Crystal	Case	Functional	Remark	E_bind for C_O[+3] + Ca_Hf[-2] ⇌ (C_O–Ca_Hf)[+1] (positive = bound) [eV]
monoclinic HfO₂	C at the O position paired with Ca at the Hf position	HSE06	the host may rearrange around C_O–Ca_Hf(+1)	2.16